DFT results

crystal & space group & functional & remark & highest optical phonon frequency at Γ [1/cm] \\
\hline
monoclinic InGaB$_2$N$_4$ & Pm, monoclinic & MACE-MPA-0 (machine-learned potential) & without LO-TO splitting & 1065 \\